ordered Mg0.25Hg0.75S0.5Te0.5 (space group Pm); DFT (PBEsol); mean atomic volume: 29.1 A^3/atom
AlCuNiTi (space group F-43m), under 4 GPa pressure; rMS-RPBEl; mean atomic volume: 12.8 A^3/atom
AsCsK2O4 (space group I-42m), under 5 GPa pressure; DFT (PBEsol); mean atomic volume: 17.8 A^3/atom
CMo2Zn (space group P-6m2); DFT (PBEsol); mean atomic volume: 12.7 A^3/atom